DFT results

Formula & Space group & Case & Theory & Remark & Result \\
\hline
α-quartz silica & - & pair made of an O-site vacancy and a substitutional Sn impurity at the Si site (V$_{O}$–Sn$_{Si}$), net spin moment: 0 μB for charge 0, 1 μB for charge -1 & hybrid DFT (HSE06) & such barriers missed their lab check, and real ones can be far lower & classical electron capture barrier at charge 0 from the configuration coordinate diagram 0.02 eV; Marcus barrier for electron capture in charge state 0 0.01 eV \\
4H-silicon carbide & - & N at an interstitial site (N$_{i}$), total magnetization (μB): 1 for q = 0, 0 for q = -1, metastable minimum for q = -1 & DFT (r2SCAN) & from an extrapolated curve; such barriers missed their lab check, and real ones can be far lower & classical hole trapping barrier from configuration-coordinate potential energy curves, defect charge -1 before capture 0.45 eV \\
beta-silicon nitride & - & Rh at an interstitial site (Rh$_{i}$), net spin moment: 0 μB for charge -1, 1 μB for charge -2 & hybrid DFT (HSE06) & one charge is never the lowest (negative U); such barriers missed their lab check, and real ones can be far lower & classical electron capture barrier at charge -1 from the configuration coordinate diagram 0.16 eV \\
baddeleyite-type hafnium oxide & - & N at an interstitial site (N$_{i}$), net spin moment: 0 μB for charge -1, 1 μB for charge -2 & HISS & a lower electronic state was found; one charge is never the lowest (negative U); the carrier changes its orbital on the way; one vibration describes it poorly; from an extrapolated curve; such barriers missed their lab check, and real ones can be far lower & classical electron capture barrier at charge -1 from the configuration coordinate diagram 0.48 eV; Marcus barrier for electron capture in charge state -1 0.34 eV \\
alpha-alumina & - & Ru at an interstitial site (Ru$_{i}$), total magnetization (μB): 1 for q = +3, 0 for q = +2, metastable minimum for q = +3 & DFT (r2SCAN) & such barriers missed their lab check, and real ones can be far lower & classical hole trapping barrier from configuration-coordinate potential energy curves, defect charge +2 before capture 0.00 eV; activation barrier for capture of a hole at charge +2, Marcus model 0.00 eV \\
wurtzite AlN & P63mc & Y on Al's site next to a vacancy of Al, net spin 2 μB at charge -1 and 1 μB at charge -2, in a metastable form at charge -1 & hybrid DFT (HSE06) & from an extrapolated curve; such barriers missed their lab check, and real ones can be far lower & classical electron capture barrier at charge -1 from the configuration coordinate diagram 2.23 eV \\
hexagonal La2O3 & P-3m1 & Al on La's site, net spin 1 μB at charge +1 and 0 μB at charge 0 & DFT (r2SCAN) & such barriers missed their lab check, and real ones can be far lower & classical electron capture barrier at charge +1 from the configuration coordinate diagram 2.41 eV \\
c-silicon & - & N at a substitutional site (N$_{Si}$), net spin moment: 1 μB for charge 0, 0 μB for charge -1 & DD-r2SCAN & from an extrapolated curve; such barriers missed their lab check, and real ones can be far lower & classical hole trapping barrier from configuration-coordinate potential energy curves, defect charge -1 before capture 0.38 eV \\